Calculated properties

GGA-PBEsol run on (1 0 0) TiMoN surface in P4/nmm, 4.6 Å thick film finished: γ_surf = 2.99 J/m2